crystal; space group; method; result
CaCu2MnO6; C2/m; r2SCAN+U; magnetic moment per atom 0.00 μB/atom
Ba4CdZnP4; I222; r2SCAN+rVV10; enthalpy of formation -1.07 eV/atom